crystal  symmetry  system  method  remark  result
Al4PAs2Sb  R3m  at 6 GPa  HSE06  -  theoretical minimum direct energy gap 1.568 eV
MgHgTe2  Pmn21  at 2 GPa  r2SCAN  without LO-TO splitting  ω_max(Γ) 280 cm⁻¹